DFT results

Crystal, Space group, System, Method, Remark, Energy relative to the I4mm order [meV/atom]
Ca4PSbO, "Cmcm, No. 63", "ordered, space group Amm2, 78% unlike pairs", r2SCAN, doubtful: it includes the strain energy of another functional's geometry, 17.43
YSc2In2N5, "Cmcm, No. 63", -, HSE06, doubtful: it includes the strain energy of another functional's geometry, -1.896
SrPbTi2O6, P4mm, P4mm order with 67% unlike pairs, PBE, doubtful: it includes the strain energy of another functional's geometry, 0.737
In4SbBi3, "Pmma, No. 51", "ordered, space group Pmma, 50% unlike pairs", PBE, -, -0.343
SrLaCuO4, Cmmm, -, PBEsol, -, -0.379
HfTiNbN3, Cmcm, -, r2SCAN, doubtful: it includes the strain energy of another functional's geometry, 8.917
Li2SrTaNbO7, Cmmm, -, PBE, doubtful: it includes the strain energy of another functional's geometry, 0.342
YVAl6, "Cmcm, No. 63", "ordered, space group Amm2, 100% unlike pairs", PBE, doubtful: it includes the strain energy of another functional's geometry, 53.14